First-principles data

At the LDA level, Mo2 S8 Zr1 [C2/m] (remark: doubtful: it includes the strain energy of another functional's geometry) shows an enthalpy of formation of -0.78 eV atom⁻¹.
According to TPSS, Al4 Ge1 Ru6 Si1 [C2/m] has an average volume per atom of 13.2 Å³/atom.